{"formula": "rhombohedral Cd2In2O5 (11-20)", "sg": "R3m, #160", "case": "3.5 Å thin film", "xc": "LDA", "conduction band minimum below the vacuum level [eV]": 5.3}
{"formula": "monoclinic Cd3S2Se (010)", "sg": "Cc, #9", "case": "7.3 Å thin film", "xc": "HSE06", "conduction band minimum below the vacuum level [eV]": 4.0}
{"formula": "trigonal RbK5P2 (11-20)", "sg": "P3m1, #156", "case": "8.5 Å thin film", "xc": "r2SCAN", "conduction band minimum below the vacuum level [eV]": 2.0}
{"formula": "monoclinic Ba2AlSiP (010)", "sg": "P21/m, #11", "case": "17.3 Å thin film", "xc": "HSE06", "conduction band minimum below the vacuum level [eV]": 2.5}
{"formula": "tetragonal In4GaNAs4 (100)", "sg": "I-4, #82", "case": "13.6 Å thin film", "xc": "HSE03", "conduction band minimum below the vacuum level [eV]": 4.1}
{"formula": "monoclinic MnOF2 (010)", "sg": "P21/c, #14", "case": "7.4 Å thin film", "xc": "PBEsol", "conduction band minimum below the vacuum level [eV]": 5.7}
{"formula": "hexagonal RbScTe2 (11-20)", "sg": "P63/mmc, #194", "case": "4.3 Å thin film", "xc": "r²SCAN+D3(BJ)", "conduction band minimum below the vacuum level [eV]": 2.9}
{"formula": "trigonal InSiTe3", "sg": "P-31m, #162", "case": "sheet, thickness of 3 layers", "xc": "r²SCAN+D4", "conduction band minimum below the vacuum level [eV]": 4.5}